When a neutral As vacancy (site 1 of 6) in In6GaPAs6 (Imm2) (28-atom cell, from the pure elements) is calculated with HSE06 (remark: doubtful: it includes the strain energy of another functional's geometry), the defect formation energy is 2.86 eV.
When a neutral cobalt vacancy defect (site 2 of 2) in NiPdCo4Fe6 (P2/m) (24 atoms per supercell, pure elements as reference) is calculated with PBEsol, the defect formation energy is 1.68 eV.
We ran PET-MAD-S 1.6 (machine-learned potential) on a neutral lead vacancy defect (site 1 of 3) in ordered PbS0.8Te0.2 (Immm) (30 atoms per supercell, pure elements as reference) and found that its defect formation energy is 1.38 eV.
When a neutral S vacancy (site 2 of 3) in Pb2SSe (Cm) (36-atom cell, from the pure elements) is calculated with r2SCAN+SOC (remark: doubtful: it includes the strain energy of another functional's geometry), the defect formation energy is 2.14 eV.
We ran r2SCAN-L on a neutral scandium vacancy defect (8-fold site) in AlCu2Sc3 (P4/mmm) (24 atoms per supercell, pure elements as reference) (remark: doubtful: it includes the strain energy of another functional's geometry) and found that its defect formation energy is 2.05 eV.
We ran r2SCAN+rVV10 on neutral hydrogen at an interstitial site in Ni4Co3W (I4/mmm) (32 atoms per supercell, pure elements as reference) (remark: doubtful: it includes the strain energy of another functional's geometry) and found that its defect formation energy is 0.19 eV.
We ran r²SCAN on a neutral palladium vacancy defect in PdCs2H4 (P42/mnm) (28 atoms per supercell, pure elements as reference) and found that its defect formation energy is 2.21 eV.
We ran r²SCAN on a neutral germanium vacancy defect (9-fold site) in NbTiGe (P-62m) (27 atoms per supercell, pure elements as reference) and found that its defect formation energy is 3.21 eV.
When a neutral Ge vacancy (9-fold site) in Y5Ge3 (Fmmm) (32-atom cell, Y-rich) is calculated with r2SCAN+SOC (remark: doubtful: it includes the strain energy of another functional's geometry), the defect formation energy is 0.86 eV.
We ran PET-OMAD-S (machine-learned potential) on a neutral nitrogen interstitial in Ti4MgN5 (Immm) (50 atoms per supercell, pure elements as reference) and found that its defect formation energy is 4.07 eV.
We ran HSE06 on neutral antisite antimony on the sulfur sublattice in Sc4Sb2PS (P2/m) (32 atoms per supercell, pure elements as reference) (remark: doubtful: it includes the strain energy of another functional's geometry) and found that its defect formation energy is 1.98 eV.
We ran HSE06 on a neutral aluminum vacancy defect (site 4 of 5) in Al5InAs5Sb (Cm) (36 atoms per supercell, pure elements as reference) (remark: doubtful: it includes the strain energy of another functional's geometry) and found that its defect formation energy is 4.06 eV.